Calculated properties

PbGe<sub>14</sub>Si [P3m1, no. 156], under 1 GPa / optB88-vdW / density of states within about 0.4 eV of the Fermi level: 0.117 states/eV per atom
titanium rhodium nickel boride (Ti<sub>2</sub>Rh<sub>4</sub>Ni<sub>2</sub>B) [I4/mmm, no. 139], +1% axial strain in the [110] direction / DFT-PBEsol / density of states within about 0.2 eV of the Fermi level: 0.649 states/eV per atom / energy relative to the unstrained cell: 0.971 meV/atom / uniaxial stress, positive in tension: 2.438 GPa